Simulation summary

BeEu2H6 (C2); DFT (r2SCAN); energy of formation -0.49 eV/atom